DFT results

Al substituting for Si at the Σ5 (210)[001] symmetric tilt grain boundary in fluorite NiSi2, substituting for Si 2.4 Å from the boundary plane, one solute atom per 1.30 nm²
functional: r²SCAN
remark: not checked against measurements
segregation energy relative to a substitutional site in bulk NiSi₂ (negative = favorable segregation): 0.10 eV